Calculated properties

| compound | space group | system | theory | electric quadrupole splitting at the gold nucleus [mm/s] | EFG tensor eigenvalue V_zz for Au [×10²¹ V/m²] | EFG asymmetry (Au) |
|---|---|---|---|---|---|---|
| trigonal PtAuSn2 | P-3m1 | Mössbauer signal from 197Au nuclei | r2SCAN | -2.33 | -22.0 | 0.00 |